Simulation summary

CuTa4P [P4/mcc] was studied in r2SCAN, where its colour CIELAB (L*) equals 80, its colour CIELAB (a*) equals -4, its colour CIELAB (b*) equals 2 and its colour CIELAB (C*) equals 4.